DFT results

With DFT (LDA), we obtain for hexagonal ordered Ge0.75Sn0.25 in P63mc a volume of 25 Å³ per atom. Experimentally, unstrained AsI3 (R-3) has a band gap of 2.31 eV (90 K, indirect, optical absorption). Calculations on AsI3 in R-3 (-0.8% uniaxial strain along [1-100]) with PBEsol+D3(BJ) yield a calculated band gap of 2.1 eV.